Computed values

Task: estimate the r2SCAN+D3(BJ) result for ScSb$_{3}$Se$_{4}$Te$_{2}$ (Cm).
Answer: formation energy -0.60 eV per atom

Task: estimate the DFT (r2SCAN) result for ZrSc$_{3}$Ag$_{4}$Ga$_{4}$ (C2/m).
Answer: formation energy -0.43 eV per atom

Q: What does LAK give for HgZn$_{3}$SeTe$_{2}$S (Pm) (remark: doubtful: it includes the strain energy of another functional's geometry)?
A: The formation energy is -0.57 eV per atom.

Task: estimate the DFT (r2SCAN) result for Ba$_{2}$TiPbO$_{6}$ (Fm$\bar{3}$m).
Answer: formation energy -2.66 eV per atom